PET-MAD-S 1.6 (machine-learned potential) predicts that α-B (-3% uniaxial deformation along [1-100]) has an energy relative to the unstrained structure of 8.689 meV per atom and a stress along the uniaxial loading direction (positive for tension) of -13.07 GPa.

GFN1-xTB (tight binding) gives Al<sub>2</sub>InBP<sub>4</sub> [No. 156] (+0.75% uniaxial deformation along [0001]) an energy relative to the unstrained structure of 0.520 meV per atom and a stress along the uniaxial loading direction (positive for tension) of 1.107 GPa.

MACE-MPA-0 (machine-learned potential) gives Pb<sub>3</sub>Se<sub>2</sub>Te [No. 15] (under biaxial strain of -1.6% in the (100) plane) an energy relative to the unstrained structure of 2.873 meV per atom and a mean in-plane stress σ<sub>∥</sub> (positive = tensile) of -0.905 GPa.

MACE-MPA-0 (machine-learned potential) gives CrWO<sub>6</sub> [No. 123] (under biaxial strain of -1% in the (001) plane) an energy relative to the unstrained structure of 2.864 meV per atom and a mean in-plane stress σ<sub>∥</sub> (positive = tensile) of -3.596 GPa.

PBE+D3(BJ) predicts that Bi2Sb2Se3Te3 [R3m] (-2% biaxial strain in the (0001) plane) has an energy relative to the unstrained structure of 6.015 meV per atom and a mean in-plane stress σ<sub>∥</sub> (positive = tensile) of -1.645 GPa.

SevenNet-l3i5 (machine-learned potential) gives IrSrBaO<sub>4</sub> [No. 107] ((001) biaxial strain, ε<sub>∥</sub> = +2.4%, ε<sub>⊥</sub> = 0) an energy relative to the unstrained structure of 12.79 meV per atom and a mean in-plane stress σ<sub>∥</sub> (positive = tensile) of 5.209 GPa.

DFT-PBEsol predicts that a 2D sheet of AlB<sub>3</sub>N<sub>2</sub>P<sub>2</sub> (both in-plane lattice constants changed by -1.5%) has an energy relative to the unstrained structure of 6.970 meV per atom and a mean in-plane 2D stress (positive = tensile) of -3.520 N/m.

DFT-PBEsol predicts that tetragonal ZrO<sub>2</sub> (under biaxial strain of +1.2% in the (001) plane) has an energy relative to the unstrained structure of 5.338 meV per atom and a mean in-plane stress σ<sub>∥</sub> (positive = tensile) of 6.576 GPa.

GFN1-xTB (tight binding) predicts that AlGa<sub>3</sub>P<sub>4</sub> [No. 25] (+1.12% shear deformation between [100] and [010]) has an energy relative to the unstrained structure of 0.225 meV per atom and a shear stress component of 0.294 GPa.

DFT-PBEsol gives rocksalt AgCl [No. 225] (under biaxial strain of +3% in the (110) plane) an energy relative to the unstrained structure of 4.124 meV per atom and a mean in-plane stress σ<sub>∥</sub> (positive = tensile) of 1.140 GPa.

DFT-r2SCAN predicts that SnGe [No. 186] (-1.6% uniaxial deformation along [11-20]) has an energy relative to the unstrained structure of 2.148 meV per atom and a stress along the uniaxial loading direction (positive for tension) of -1.508 GPa.

PET-OMat-S (machine-learned potential) predicts that Ge<sub>5</sub>Si<sub>3</sub> [No. 160] (under biaxial strain of +3% in the (0001) plane) has an energy relative to the unstrained structure of 19.48 meV per atom and a mean in-plane stress σ<sub>∥</sub> (positive = tensile) of 4.343 GPa.

PET-OMAD-S (machine-learned potential) predicts that NiAuAg6In4 [Cm] (-1% biaxial strain in the (010) plane) has an energy relative to the unstrained structure of 1.447 meV per atom and a mean in-plane stress σ<sub>∥</sub> (positive = tensile) of -1.335 GPa.

DFT-r2SCAN predicts that AlGa<sub>2</sub>Sb<sub>3</sub> [No. 156] (under biaxial strain of +1% in the (10-10) plane) has an energy relative to the unstrained structure of 2.122 meV per atom and a mean in-plane stress σ<sub>∥</sub> (positive = tensile) of 1.154 GPa.

rVV10 gives Ga<sub>3</sub>InTe<sub>4</sub> [No. 156] (+1.5% uniaxial deformation along [1-100]) an energy relative to the unstrained structure of 1.161 meV per atom and a stress along the uniaxial loading direction (positive for tension) of 0.746 GPa.

SevenNet-l3i5+D3(BJ) (machine-learned potential) gives GaInCu<sub>2</sub>O<sub>4</sub> [No. 187] (uniaxially strained by +1.5% along [0001], zero transverse strain) an energy relative to the unstrained structure of 3.562 meV per atom and a stress along the uniaxial loading direction (positive for tension) of 6.011 GPa.

PET-MAD-S 1.6 (machine-learned potential) predicts that CdZn4S5 [R3m] (+4.5% shear strain between [0001] and [1-100]) has an energy relative to the unstrained structure of 2.852 meV per atom and a shear stress component of 1.000 GPa.

MACE-MPA-0 (machine-learned potential) predicts that LaN3O6 [R3m] (-1.2% biaxial strain in the (0001) plane) (remark: doubtful: it relaxed to a cell whose proportions differ from the given one's by over 8%) has an energy relative to the unstrained structure of 1.120 meV per atom and a mean in-plane stress σ<sub>∥</sub> (positive = tensile) of -1.052 GPa.

MACE-MPA-0 (machine-learned potential) predicts that Co<sub>3</sub>RuSi<sub>4</sub> [No. 146] (under biaxial strain of +4.5% in the (10-10) plane) has an energy relative to the unstrained structure of 53.52 meV per atom and a mean in-plane stress σ<sub>∥</sub> (positive = tensile) of 15.10 GPa.

DFT-PBE predicts that PbHgBa [No. 12] (under biaxial strain of +4.5% in the (001) plane) has an energy relative to the unstrained structure of 22.84 meV per atom and a mean in-plane stress σ<sub>∥</sub> (positive = tensile) of 2.098 GPa.

DFT-PBEsol predicts that Pb3ZrSn2O9 [Pmm2] (+1% biaxial strain in the (001) plane, other dimensions held) has an energy relative to the unstrained structure of 2.815 meV per atom and a mean in-plane stress σ<sub>∥</sub> (positive = tensile) of 3.152 GPa.

MACE-MPA-0 (machine-learned potential) predicts that Na<sub>2</sub>PO<sub>8</sub>Cl [No. 143] (-3% uniaxial deformation along [0001]) has an energy relative to the unstrained structure of 1.011 meV per atom and a stress along the uniaxial loading direction (positive for tension) of -0.740 GPa.

PET-MAD-S 1.6 (machine-learned potential) gives ZnMgO<sub>2</sub> [No. 156] (under biaxial strain of +3% in the (0001) plane) an energy relative to the unstrained structure of 10.83 meV per atom and a mean in-plane stress σ<sub>∥</sub> (positive = tensile) of 4.013 GPa.

SevenNet-0 (machine-learned potential) gives a 2D sheet of CoCl<sub>2</sub> (uniaxial Δa/a<sub>0</sub> = +4% at fixed transverse dimensions, with a the shortest lattice vector) an energy relative to the unstrained structure of 6.936 meV per atom and an in-plane uniaxial stress (+ tensile, − compressive) of 1.509 N/m.

GFN1-xTB (tight binding) gives Sn<sub>2</sub>GeSi<sub>5</sub> [No. 8] (+1.6% uniaxial deformation along [001]) an energy relative to the unstrained structure of 1.226 meV per atom and a stress along the uniaxial loading direction (positive for tension) of 1.040 GPa.

PET-OMat-S+D3(BJ) (machine-learned potential) predicts that Ga<sub>8</sub>Se<sub>7</sub>S [No. 8] (+2.25% shear deformation between [100] and [010]) has an energy relative to the unstrained structure of 1.281 meV per atom and a shear stress component of 0.787 GPa.

PET-MAD-S 1.6+D3(BJ) (machine-learned potential) predicts that In2AlGaSSe3 [P3m1] (+1.6% [1-100] uniaxial strain, lateral dimensions fixed) has an energy relative to the unstrained structure of 1.687 meV per atom and a stress along the uniaxial loading direction (positive for tension) of 1.280 GPa.

DFT (LDA) gives GeSi<sub>3</sub> [No. 156] (under biaxial strain of +2% in the (10-10) plane) an energy relative to the unstrained structure of 9.769 meV per atom and a mean in-plane stress σ<sub>∥</sub> (positive = tensile) of 3.851 GPa.

DFT-PBE gives α-quartz SiO2 [P3221] (-1.5% biaxial strain in the (0001) plane, other dimensions held) an energy relative to the unstrained structure of 2.077 meV per atom and a mean in-plane stress σ<sub>∥</sub> (positive = tensile) of -1.203 GPa.

GFN1-xTB (tight binding) predicts that wurtzite AlAs (under biaxial strain of +1% in the (0001) plane) has an energy relative to the unstrained structure of 1.853 meV per atom and a mean in-plane stress σ<sub>∥</sub> (positive = tensile) of 1.338 GPa.

PBE+D3(BJ) gives Zr<sub>2</sub>Hf<sub>3</sub>S<sub>5</sub>Te<sub>5</sub> [No. 156] (under biaxial strain of +1.5% in the (0001) plane) an energy relative to the unstrained structure of 3.929 meV per atom and a mean in-plane stress σ<sub>∥</sub> (positive = tensile) of 1.728 GPa.

GFN1-xTB (tight binding) predicts that Ga<sub>2</sub>InP<sub>3</sub> [No. 156] (under biaxial strain of -1.2% in the (11-20) plane) has an energy relative to the unstrained structure of 2.990 meV per atom and a mean in-plane stress σ<sub>∥</sub> (positive = tensile) of -1.714 GPa.